[DFT (PBEsol)] S at the Σ5 [001] symmetric tilt grain boundary with (210) boundary plane in fcc Rh, number of solute atoms per unit GB area = 1.24 nm⁻² (remark: the same calculation in r2SCAN missed its lab check): strongest-binding-site segregation energy, relative to the most stable site in bulk Rh (negative if bound) = -1.75 eV
[DFT (r2SCAN)] amorphous InGaZnO4 (cooled at 3 K/ps), In atom (bonded to 5 O; to 6 O without the defect; 2.14 Å from the defect) at an O vacancy (charge 0; the missing O was bonded to 3 In; nearest metals In at 1.9 Å, In at 2.0 Å, In at 2.1 Å, Zn at 2.9 Å and Ga at 3.4 Å) (remark: such values missed their lab check, which had only other elements; a learned potential made the glass): ¹¹⁵In quadrupolar coupling constant C_Q = -203 MHz, EFG asymmetry parameter η = 0.35
[r2SCAN+rVV10//rev-vdW-DF2] NiOCp adsorbed on Ni(111) (remark: the same calculation in rev-vdW-DF2 missed its lab check): E_form using solid Ni and CH4, H2O and H2 gases as references = 5.76 eV
[r2SCAN+rVV10] tetragonal P42/nmc Hf0.5Zr0.5O2 with Y substituting 6.25% of the cation sites and charge-compensating vacancies on 1.56% of the O sites, polar-phase (111) in-plane lattice, ε∥ = -2%, this phase in its lowest-energy epitaxial orientation, single quasirandom Hf15Zr15Y2O63 supercell (remark: the tetragonal cell is distorted, and is tetragonal only on average): effective coordination number of oxygen = 3.4, mean O bond length = 2.147 Å
[PBEsol + Boltzmann transport] face-centered cubic Cu(110) with a commensurate 1×1 adlayer of atomic hydrogen (one atom per cell), smallest surface unit cell (remark: the same calculation in r2SCAN missed its lab check; the layer's order was imposed; the layer has no moiré or disorder to scatter from): drift-momentum loss fraction 1 − p on electron scattering (specular = 0) = 0.575, surface-scattering contribution to the resistivity–thickness product per surface, thick-film limit, averaged over current directions = 7.53 μΩ cm nm, Δρ·d per surface, thick-film limit, I ∥ [1-10] = 5.15 μΩ cm nm, Δρ·d per surface, thick-film limit, I ∥ [001] = 9.91 μΩ cm nm
[DFT (PBEsol)] β-Si3N4(0001) with 6.0 NH2 and 6.0 NH per nm², band of the scissor of NH2 bonded to Hf and Si (one mode per cell) at the reacting site after the step N-H* + Hf(NMe2)4 → N-Hf(NMe2)3* + HNMe2, 1.5 nm² cell (remark: not checked against measurements; the product may have lower forms; rough, from few k-points): absolute IR intensity A per cell (E ∥ surface, both directions summed) = 40 km/mol
[rev-vdW-DF2//r2SCAN+rVV10] dimer-reconstructed Si(100)-(2×1) surface with each dimer atom capped by one F, etch step (*Ge)2SiF2 → the surface without it + SiF2(g) (SiF2 leaving; once the site has reacted with 1 F2; Ge in place of two of the site's Si neighbours), 1.18 nm² supercell (remark: r2SCAN+rVV10 missed its lab check on desorption): ΔE_rxn including desorption of the products = 2.21 eV, product desorption energy = 0.45 eV
[r2SCAN+rVV10//rev-vdW-DF2] surface-bound CHC on the mixed N/Ti-terminated (100) plane of TiN, supercell area of 1.07 nm² (remark: not checked against measurements; at best metastable in rev-vdW-DF2; a forced packing, past saturation): average formation energy per adsorbate at a coverage of 11.2 nm⁻², relative to gas-phase CH4 and H2 = 5.22 eV